Calculated properties

* vacuum-separated Hf₀.₅Zr₀.₅O₂ (111) slab containing 5 cation layers and constructed from the monoclinic structure (space group P21/c), Hf and Zr in alternate planes, bare: one-shot HSE06 on r²SCAN+rVV10 orbitals and geometries (remark: not checked against measurements) surface energy σ (mean of both faces) 1.29 J/m^2, energy above the bulk monoclinic (P21/c) polymorph 395.6 meV per cation
* elementary step CH₃C(CH)CHC(CH₃)CH₂O* + O* → CH₃C(C)CHC(CH₃)CH₂O* + OH* on Ru(101̄1): harmonic transition-state theory on r²SCAN+rVV10//rev-vdW-DF2 (remark: the same calculation in rev-vdW-DF2 missed its lab check on barriers) base-10 logarithm of the per-site forward rate constant in s⁻¹ at 200 °C and unit coverages -1.0, base-10 logarithm of the per-site forward rate constant in s⁻¹ at 300 °C and unit coverages 1.5, base-10 logarithm of the per-site forward rate constant in s⁻¹ at 400 °C and unit coverages 3.3, log10 of the reverse rate constant in s⁻¹ at 300 °C, per site at unit coverages 1.7
* short-circuited Ru(0001)/Hf₀.₅Zr₀.₅O₂(111)/Ru(0001) capacitor with a polar Pca2_1 film, 6 cation planes thick, ordered alloy, hcp Ru strained to fit the film, abrupt single-domain model, polarization counted from cubic fluorite, with 1/2 O added and 1/2 H added for each outermost cation at its top interface, polarized toward the top interface: RPBE on r²SCAN+rVV10 geometries (remark: the same calculation in HSE06 missed its lab check; the film became distorted at an interface) conduction-band offset from the electrode Fermi level (P away from the interface) 1.78 eV, electron injection barrier at the electrode to which the polarization points 2.37 eV, p-type Schottky barrier with polarisation pointing away from the interface 2.42 eV, hole injection barrier at the electrode to which the polarization points 1.83 eV
* amorphous InGaZnO₄ (a-InGaZnO₄), O atom (bonded to 3 In and 1 Zn at 2.11 to 2.35 Å), defect-free, quenched sample 1: DFT-r2SCAN (remark: such values missed their lab check; a learned potential made the glass) ¹⁷O C_Q -1.79 MHz, quadrupolar asymmetry 0.68
* aqueous-phase scission of the silicon–oxygen bond in Si(OH)₃-OSi(OH)₃ (a molecular model for SiO₂) by H₂O₂ (whose oxygen–oxygen bond stays intact), 3 further explicit waters, etchant at 1 mol/L, associative path: LC-ωPBE-D3(BJ)/SMD//B3LYP-D4 (remark: this method missed its lab check) relative free energy of the product complex (PC) at 25 °C, with the sum of the isolated reactants set to zero 51.2 kJ/mol
* reaction cyclo[CH2CH2CH2CH2CH2]* → cyclo[CH2CH2CH2CH2CH]* + H* on Si-terminated hexagonal MoSi2(10-11): harmonic transition-state theory on rev-vdW-DF2 (remark: this method missed its lab check on barriers; the barrier may be too low, as DFT didn't follow the whole path) log10 of the rate constant of the forward reaction in s⁻¹ at 200 °C -1.7, log10 of the rate constant of the forward reaction in s⁻¹ at 300 °C 0.6, log10 of the rate constant of the forward reaction in s⁻¹ at 400 °C 2.2, log10 of the reverse rate constant in s⁻¹ at 300 °C, per site at unit coverages -1.9, log10 of the probability of reaction per surface impingement from the gas at 300 °C -11.7
* single Na atom on freestanding monolayer h-BN with one B vacancy: RPBE on r²SCAN+rVV10 geometries (remark: not checked against measurements; leaving the opening costs more) penetration barrier through the sheet from the landing site 2.94 eV
* the gas-phase reaction Co(EtCp)2 → Co(EtCp)(CH3) + cyclo[C(CH2)CHCHCHCH]: r²SCAN-D4//PBE0-D3(BJ) (remark: not checked against measurements; a ground state's spin is unsure) ΔrH(298 K) 295.7 kJ/mol
* amorphous In-Ga-Zn oxide (In:Ga:Zn = 2:1:1), In atom (bonded to 6 O; 3.75 Å from the defect) at interstitial H (charge -1; as H on metal; nearest metals Ga at 1.5 Å, In at 2.3 Å, In at 2.9 Å, In at 3.1 Å and In at 3.3 Å): HSE06 on r²SCAN geometries (remark: such values missed their lab check, which had only other elements; a learned potential made the glass; usually not the lowest form at this charge; includes a lasting rearrangement of the glass) ¹¹⁵In quadrupole coupling C_Q (eQV_zz/h) 201 MHz
* elementary step BH₃* + Cl* → BH₂* + HCl* on Mo(321): rev-vdW-DF2 (remark: this method missed its lab check; the barrier may be too low, as DFT didn't follow the whole path) activation energy relative to the separately adsorbed reactants 2.92 eV
* SiO₂ on 4H-SiC(0001) and (000-1), C atom (bonded to 3 Si at 1.78 to 1.79 Å; 0.0 Å from the defect's centre; 0.8 Å into the 4H-SiC from the interface at the C face (000-1) of 4H-SiC) at a C dangling bond (backed by three Si) (charge -1; 0.8 Å into the 4H-SiC from the interface at the C face (000-1) of 4H-SiC) in a stack: PBEsol ΔSCF on HSE06 geometries (remark: atoms' shifts narrowly missed their lab check; one small model of the interface) C 1s core-level shift relative to the same atom in the defect-free structure -2.19 eV, C 1s chemical shift due to initial-state effects, relative to the same atom in the defect-free system -1.75 eV, C 1s ΔBE, final-state part (with defect minus without, same atom) -0.44 eV
* B19 MoIr (Pmma): TASK (remark: not checked against measurements) combined area of the spin-up and spin-down Fermi surfaces 45.1 Å⁻², average carrier speed at the Fermi level 7.21 ×10⁵ m/s, N(EF) 0.617 states/(eV atom)
* Ni_Al substitutional defect at the coincidence-site interface of NiAl(110) and Ta-terminated WC-structured TaN(0001), one antisite atom per 1.51 nm², matched at 13:20 surface cells, rotated by 16.1°, TaN strained by 1.5% and -0.6%: DFT-r2SCAN (remark: this method missed its lab check; an idealized interface, with no sites tried inside the TaN; the host has moments that may be an artifact; the conductor would break within itself first) change in work of separation per antisite atom from the Rice–Wang model, antisite on the TaN fracture surface, negative for embrittlement 2.02 eV, areal change in work of separation, antisite atom on the TaN fracture surface 0.21 J/m^2
* the gas-phase ion-pair formation e⁻ + VMe4 → VMe3⁺ (rearranged) + CH3⁻ + e⁻: B2GP-PLYP-D3(BJ)//ωB97X-D3(BJ) (remark: not checked against measurements) Eth (thermochemical, 0 K) 8.88 eV
* free-standing (100) slab of polar orthorhombic (Pca21) ZrO₂ with 12 cation layers, polar axis c, bare: r²SCAN+rVV10 (remark: not checked against measurements) cation sublattice layer spacing L1–L2 (L1 at the surface, both faces averaged) 2.669 Å, cation sublattice layer spacing L2–L3 (L1 at the surface, both faces averaged) 2.655 Å, cation sublattice layer spacing L3–L4 (L1 at the surface, both faces averaged) 2.643 Å, cation sublattice layer spacing L4–L5 (L1 at the surface, both faces averaged) 2.639 Å, cation sublattice layer spacing L5–L6 (L1 at the surface, both faces averaged) 2.636 Å, cation sublattice layer spacing L6–L7 (L1 at the surface, both faces averaged) 2.637 Å
* Ta(CH₃O)₂(NH)(ads) → Ta(CH₃O)₂(ads) + NH(ads) on ε-TaN(101̄1) (N termination): optB88-vdW//rev-vdW-DF2 (remark: the same calculation in rev-vdW-DF2 missed its lab check) ETS − EIS, with the adsorbed reactant as initial state 1.00 eV